{"formula": "lone Ag adatom on 3% biaxially compressed Al(111)", "xc": "r2SCAN+rVV10 in VASP", "remark": "not checked against measurements", "surface migration energy by the hopping mechanism, easiest direction [eV]": 0.072}
{"formula": "individual In adatom on the (2×1) reconstruction of Si(100) with all dimer atoms singly H-terminated", "xc": "r2SCAN+rVV10", "remark": "this method missed its lab check on barriers; may depend on the cell and k-mesh", "surface migration energy by the hopping mechanism, easiest direction [eV]": 0.262, "hopping diffusion barrier E_hop along the next-easiest direction after the easiest [eV]": 0.338}